1. HfSnO4 (P21/m), (010) surface, 3.5 Å film: PBEsol ionization potential 7.78 eV